Calculated properties

Formula, Symmetry, Functional, Remark, Energy of formation [eV/atom]
InSeS, P2_1/c, PET-OMat-S (machine-learned potential), -, -0.38
ScHfN2, P6_3/mmc, PET-OMat-S (machine-learned potential), -, -1.91
Ba2Mg2CuAg, Imma, HSE06 hybrid DFT, -, -0.11
Pt3AuInSn, P3m1, N12, -, -0.37
Pb3SSe2, C2/c, WC, doubtful: it includes the strain energy of another functional's geometry, -0.60
RbNaZnO2, I4mm, N12, -, -1.11
HfSn3S7Se, P3m1, DFT-LDA, doubtful: it includes the strain energy of another functional's geometry, -0.78
Hg3STe2, Imm2, DFT (PBEsol), -, -0.15
Ca4TaNbN6, C2, DFT-LDA, doubtful: it includes the strain energy of another functional's geometry, -1.54
Sc2In2GaN5, C2/m, r2SCAN+D3(BJ), doubtful: it includes the strain energy of another functional's geometry, -0.91
ZnZr3N4, I4/mmm, r2SCAN+D3(BJ)+SOC, -, -1.56
NbMo, Imma, DFT (PBEsol), -, -0.12
AuCdAlS3, Cm, SevenNet-0 (machine-learned potential), -, -0.60
Mo2B3, Imm2, MS2, -, -0.30
SnZnO2, I41/amd, DFT-LDA, doubtful: it includes the strain energy of another functional's geometry, -1.20
ZrPtS2Se2, P3m1, MS2, doubtful: it includes the strain energy of another functional's geometry, -0.94
Mg4Bi2AsPO12, Amm2, PBEsol+D3(BJ), doubtful: it includes the strain energy of another functional's geometry, -2.12
Sn2Si4GeC, Cmm2, DFT (PBEsol), -, 0.33
Ag2NaInI4, P2/m, DFT-LDA, doubtful: it includes the strain energy of another functional's geometry, -0.67
Ga2BP3, P3m1, PET-OMat-S (machine-learned potential), -, -0.20
K2Mg2Si2O7, P-31m, LAK, doubtful: it includes the strain energy of another functional's geometry, -2.87
pyrochlore In2Ge2O7, -, vdW-DF2, -, -1.71
CdPt2In, Pmm2, BLYP, doubtful, -0.31
Au2Ga2S3Se, R3m, r2SCAN meta-GGA, doubtful: it includes the strain energy of another functional's geometry, -0.20